Calculated properties

According to DFT-PBEsol, molybdenum diphosphide (MoP2) (space group C2/m, no. 12) (+1% axial strain in the [010] direction) has a V/N of 14.4 Å³ per atom.